Computed values

Q: What does r²SCAN+rVV10 give for one Y atom on free-standing monolayer 1T-HfSe2 with one Se vacancy in the upper face (remark: not checked against measurements; may not be converged; assumes that the spin changes freely)?
A: The barrier to pass through the sheet from where it lands (from above) is 2.39 eV and the barrier to pass through the sheet from where it lands (from below) is 1.97 eV.

Task: estimate the DFT-LDA result for wurtzite GaN co-doped with Be (25% of cation sites) and Sn (25% of cation sites) (single-domain, fully relaxed Ga24Be12Sn12N48 supercell, one special quasi-random structure) (remark: the same calculation in r2SCAN+rVV10 missed its lab check).
Answer: piezoelectric constant d33 4.8 pm/V, piezoelectric constant d31 -2.4 pm/V, piezoelectric constant d15 -3.2 pm/V and piezoelectric constant d33,f of a clamped film (along c) 3.36 pm/V

Q: What does r²SCAN+rVV10 give for the Mn monomer on monolayer WSe2 (remark: this method missed its lab check on metal adatoms)?
A: The adsorption energy from the free atom (negative if bound) is -0.526 eV.

Task: estimate the LAK on r²SCAN geometries result for an O atom (bonded to 3 In and 1 Zn; 3.87 Å from the defect) at interstitial H (charge -1; as a hydroxyl; nearest metals Zn at 2.2 Å, Zn at 2.3 Å, In at 2.5 Å, In at 2.6 Å and In at 2.7 Å) in InGaZnO4 (amorphous, quench rate = 270 K/ps) (remark: such values missed their lab check; a learned potential made the glass; metals trap two of the electrons, and in HSE06 such forms are almost never as stable as charge +1; includes a lasting rearrangement of the glass).
Answer: quadrupole coupling C_Q of ¹⁷O 1.78 MHz

Q: What does ωB97X-D3(BJ) give for the reactant complex of the gas-phase reaction Si(CH3)2(N(CH3)2)2 + Si(OH)(OSiH3)3 → Si(OH)(CH3)2(N(CH3)2) + Si(OSiH3)3(N(CH3)2) (singlet; second reactant: a molecular model of a lone silanol; surface modeled: silica)?
A: The Si-N distance (bond that the reaction breaks) is 1.77 Å, the Si-N Mayer bond order (bond that the reaction breaks) is 0.91, the Si-O distance (bond that the reaction breaks) is 1.61 Å, the Si-O Mayer bond order (bond that the reaction breaks) is 1.32, the Si-O distance (bond that the reaction forms) is 3.55 Å and the Si-O Mayer bond order (bond that the reaction forms) is 0.04.

Q: What does rev-vdW-DF2 on r²SCAN+rVV10 geometries give for one Co atom on free-standing monolayer 1H-WS2 with two neighbouring empty S columns (remark: not checked against measurements; assumes that the spin changes freely)?
A: The barrier to pass through the sheet from where it lands is 1.36 eV.

Q: What does r²SCAN+rVV10 on rev-vdW-DF2 geometries give for an ordered monolayer of the carboxylic acid C19H38O2 (R-COOH → RCOO* + ½ H2, R = octadecyl) on bare Au(111) (3.92 molecules per nm², 2 per cell) (remark: not checked against measurements; without the herringbone reconstruction)?
A: The reaction energy per molecule (from the uncoated surface and the gas, negative if favourable) is -1.32 eV and the work function of the uncoated surface is 5.30 eV.

Q: What does ωB97M-V//ωB97X-D3(BJ) give for gaseous MoCl3I (name: trichloroiodomolybdenum)?
A: The change in the cation's energy on relaxing from the neutral's geometry is -0.13 eV and the change in the anion's energy on relaxing from the neutral's geometry is -0.78 eV.

Q: What does DFT (r2SCAN) give for a-In-W-O with an In:W atomic ratio of 5:1 (remark: a learned potential made the glass; not checked against measurements)?
A: The mean In-O bond length is 2.179 Å, the mean W-O bond length is 1.914 Å, the mean coordination number of In is 5.53, the mean coordination number of W is 5.42 and the mean coordination number of O is 3.15.

Task: estimate the scalar-relativistic Hartree-Fock result for a single gas-phase pair of neutral Sr and Sb atoms (lowest electronic state found, head-on collision, vs. center-of-mass energy) (remark: not checked against measurements).
Answer: distance of closest approach (at 1000 eV) 0.698 Å and distance of closest approach (at 3000 eV) 0.4896 Å

Q: What does HISS give for interstitial F in amorphous Ga-Zn oxide (Ga:Zn = 5:1) (at a site where it rests at charge -1 as a fluoride ion, with F bonded to Ga at 1.96 Å, Zn at 2.04 Å, Fermi level at the conduction band minimum, against ½F2) (remark: a learned potential made the glass; not checked against measurements; one site in one model)?
A: The formation energy (charge -1) is -4.30 eV.

Q: What does r²SCAN+rVV10//rev-vdW-DF2 give for CN on CsCl-type RuSi(110) with mixed Ru/Si termination (simulation cell of 0.97 nm² in the surface plane) (remark: not checked against measurements; lies above a mixture of thinner and denser layers in rev-vdW-DF2)?
A: The mean formation energy per adsorbate (5.1 per nm², against CH4(g), NH3(g) and H2(g)) is 3.14 eV.

Task: estimate the PBE0-D3(BJ)//ωB97X-D3(BJ) result for the splitting of a free CF3CH2OCF2CHF2 molecule into neutral CHF2CF2OCHCF3 and H fragments (parent molecule: 1,1,2,2-tetrafluoroethyl 2,2,2-trifluoroethyl ether) (remark: not checked against measurements).
Answer: bond dissociation energy at 0 K 4.07 eV

Task: estimate the ωB97M-V//ωB97X-D3(BJ) result for the gas-phase dissociative ionization e⁻ + Y(iPr-fmd) → Y + iPr-fmd⁺ (rearranged) + 2 e⁻ (iPr-fmd: N,N'-diisopropylformamidinato) (remark: not checked against measurements; an atom's spin-orbit lowering may be too small).
Answer: thermochemical threshold energy at 0 K 10.19 eV

Q: What does PBEsol on rescaled r²SCAN geometries give for an unsupported Ø 0.48 nm nanowire with [2-1-10] axial orientation, made of hexagonal tantalum disilicide [P6_222] (6-atom Ta2Si4 repeat unit, axial transport at 300 K) (remark: not checked against measurements; partly reconstructed from the ideal cut; gapped, so only thermal carriers conduct and the value is very unsure)?
A: The ballistic conductance is 0.780 G₀, the ballistic conductance per cross-sectional area is 0.335 ×10¹⁵ S/m², the ratio to the bulk's ballistic conductance per area is 0.897 and the ratio to the bulk's conductivity (at the same constant relaxation time) is 0.803.

Q: What does LC-ωPBE give for Si dangling-bond defect of the Si_2O≡Si type near the interface of Al2O3 on Si(001) (0.6 Å into the Si from interface 2, the lower (001) face of Si against Al2O3, total charge 0, reaction: Si• + H2 → Si-H + H) (remark: one path at one site in one model; the released atom ends up bonded, not free; the same calculation in HSE06 missed its lab check)?
A: The energy of the initial state relative to the neutral dangling bond alone and H2 in the gas is 0.12 eV, the energy of the transition state relative to the neutral dangling bond alone and H2 in the gas is 1.05 eV and the reaction energy from separated reactants to separated products is 0.91 eV.